{"formula": "(100)-oriented GaCuPd2 surface", "sg": "I4/mmm", "xc": "DFT-PBEsol", "E_surf [J/m^2]": 1.69}
{"formula": "(51-2)-oriented Cd2HgMg3Sb12 surface", "sg": "C2", "xc": "r2SCAN+rVV10", "remark": "may be polar", "E_surf [J/m^2]": 0.52}
{"formula": "(210)-oriented BiNaSe2 surface", "sg": "P41212", "xc": "r2SCAN+rVV10", "E_surf [J/m^2]": 0.40}
{"formula": "AcHO", "sg": "P4/nmm", "case": "(102) surface", "xc": "DFT-r2SCAN", "E_surf [J/m^2]": 0.67}
{"formula": "(100)-oriented InSi2P surface", "sg": "P21/m", "xc": "r2SCAN+rVV10", "E_surf [J/m^2]": 0.85}
{"formula": "(210)-oriented K4GeTe4 surface", "sg": "P-43n", "xc": "r2SCAN+rVV10", "E_surf [J/m^2]": 0.31}
{"formula": "(112)-oriented SnCuPd2 surface", "sg": "P4/mmm", "xc": "DFT-r2SCAN", "E_surf [J/m^2]": 1.22}
{"formula": "In2TiS5", "sg": "C2/m", "case": "(10-1) surface", "xc": "r2SCAN+rVV10", "remark": "may be polar", "E_surf [J/m^2]": 0.55}
{"formula": "(100)-oriented CuMgSb surface", "sg": "I-4c2", "xc": "DFT-r2SCAN", "remark": "may be polar", "E_surf [J/m^2]": 0.66}
{"formula": "Ti4Ta2C5", "sg": "C2/m", "case": "(131) surface", "xc": "DFT-r2SCAN", "E_surf [J/m^2]": 2.12}
{"formula": "(11-2)-oriented ordered Cs2Te1.5S1.5 surface", "sg": "P1", "xc": "r2SCAN+rVV10", "E_surf [J/m^2]": 0.31}
{"formula": "(010)-oriented GaTl2Ge2Si2BO12 surface", "sg": "C2/c", "xc": "DFT-r2SCAN", "E_surf [J/m^2]": 0.77}
{"formula": "(201)-oriented Tc2MoSi surface", "sg": "P42/mmc", "xc": "DFT-r2SCAN", "E_surf [J/m^2]": 2.34}
{"formula": "Ca4SnTe5", "sg": "R-3m", "case": "(10-17) surface", "xc": "r2SCAN+rVV10", "E_surf [J/m^2]": 0.47}
{"formula": "(20-1)-oriented W2SmCsO8 surface", "sg": "C2/c", "xc": "r2SCAN+rVV10", "E_surf [J/m^2]": 0.90}
{"formula": "(201)-oriented Sn3PbO8 surface", "sg": "P2/m", "xc": "r2SCAN+rVV10", "E_surf [J/m^2]": 1.40}
{"formula": "(01-18)-oriented AlSi2C2N surface", "sg": "R3m", "xc": "DFT-r2SCAN", "remark": "may be polar", "E_surf [J/m^2]": 3.08}
{"formula": "(102)-oriented Mo4TaTiSc4C10 surface", "sg": "P2/m", "xc": "DFT-r2SCAN", "E_surf [J/m^2]": 2.54}
{"formula": "(110)-oriented ZnCu2BSe3Cl surface", "sg": "Pmn21", "xc": "DFT-r2SCAN", "E_surf [J/m^2]": 0.25}
{"formula": "(311)-oriented PbBa6O8 surface", "sg": "Fm-3m", "xc": "DFT-r2SCAN", "E_surf [J/m^2]": 0.65}
{"formula": "(20-1)-oriented NO2F surface", "sg": "Cc", "xc": "r2SCAN+rVV10", "E_surf [J/m^2]": 0.18}
{"formula": "Co4Ge3Sb6Se3", "sg": "R-3", "case": "(10-11) surface, no spin", "xc": "DFT-r2SCAN", "remark": "may be polar", "E_surf [J/m^2]": 0.85}
{"formula": "MnBeB3", "sg": "P2/m", "case": "(111) surface, no spin", "xc": "DFT-PBEsol", "E_surf [J/m^2]": 2.82}
{"formula": "LuY2Au6", "sg": "I4/mmm", "case": "(112) surface", "xc": "DFT-r2SCAN", "remark": "perhaps lowered by a distortion", "E_surf [J/m^2]": 1.12}